r²SCAN gives the (101) face of TiFePt₂ intermetallic (I4/mmm, tetragonal) (terminated by Ti over Pt and, on the other side, terminated by Pt over Fe) a mean surface energy γ of 2.53 J/m^2 and an average of the principal surface stresses (mean of both faces, tension positive) of 2.2 N/m.
r²SCAN gives the (001) surface of Cu2Ga2TeSe3 (C2) (ending in Cu over Te and, on the other side, ending in Se over Ga) a mean surface energy γ of 0.43 J/m^2 and an average of the principal surface stresses (mean of both faces, tension positive) of 0.3 N/m.
r²SCAN predicts that the (001) face of weberite-type Gd₃NbO₇ (Cmcm, orthorhombic) (terminated by 2 O over GdNb and, on the other side, terminated by Gd₂O₃ over 2 O) has a mean surface energy γ of 1.10 J/m^2, an onset of empty surface states below the bulk CB edge of 0.23 eV and an average of the principal surface stresses (mean of both faces, tension positive) of 0.2 N/m.
r²SCAN predicts that the (110) face of filled skutterudite ThRu₄P₁₂ (terminated by P over 2 P and, on the other side, terminated by 2 P over Ru₂P₂) has a mean surface energy γ of 1.74 J/m^2 and an average of the principal surface stresses (mean of both faces, tension positive) of 0.2 N/m.
r²SCAN gives the (01-12) face of lithium barium magnesium silicide (Li₂BaMg₂Si₂) (R-3m, rhombohedral) (terminated by Ba over Li and, on the other side, terminated by Li over Mg) a mean surface energy γ of 0.87 J/m^2 and an average of the principal surface stresses (mean of both faces, tension positive) of 0.6 N/m.
r²SCAN predicts that the (101) face of BeCdSi₂As₄ (I-4, tetragonal) (terminated by Cd over As and, on the other side, terminated by As over Be) has a mean surface energy γ of 0.92 J/m^2 and an average of the principal surface stresses (mean of both faces, tension positive) of 2.1 N/m.
r²SCAN gives the (001) face of hafnium copper silicide (Hf₃Cu₄Si₄) (Immm, orthorhombic) (terminated by Hf over 2 Cu and, on the other side, terminated by HfSi₂ over Hf) a mean surface energy γ of 1.89 J/m^2 and an average of the principal surface stresses (mean of both faces, tension positive) of 2.3 N/m.
r²SCAN+U predicts that the (100) surface of ErMn2O5 (Pbam) (ending in O over O and Er) has a mean surface energy γ of 1.22 J/m^2 and an average of the principal surface stresses (mean of both faces, tension positive) of -1.4 N/m.
r²SCAN predicts that the (001) face of strontium indium iridium oxide (Sr₂InIrO₆) (P2₁/c, monoclinic) (terminated by 2 O over InIr and, on the other side, terminated by Sr₂O₂ over 2 O) has a mean surface energy γ of 1.26 J/m^2 and an average of the principal surface stresses (mean of both faces, tension positive) of 0.9 N/m.
r²SCAN+U predicts that the (10-11) surface of NiF3 (R-3) (ending in F over Ni and, on the other side, ending in F over F and Ni) (remark: The electron affinity lies outside the usual range, so it may be wrong) has a mean surface energy γ of 0.90 J/m^2, an E − E_VBM of occupied surface states of 0.65 eV and an average of the principal surface stresses (mean of both faces, tension positive) of -0.1 N/m.
r²SCAN gives the (001) surface of SrMgIn3 (I-4m2) (ending in Sr over In and, on the other side, ending in In over MgIn) a mean surface energy γ of 0.83 J/m^2 and an average of the principal surface stresses (mean of both faces, tension positive) of 0.3 N/m.
r²SCAN gives the (111) surface of Fe2TiGa (Fm-3m) (ending in Ti over Fe and, on the other side, ending in Fe over Ga) a mean surface energy γ of 1.91 J/m^2 and an average of the principal surface stresses (mean of both faces, tension positive) of 1.3 N/m.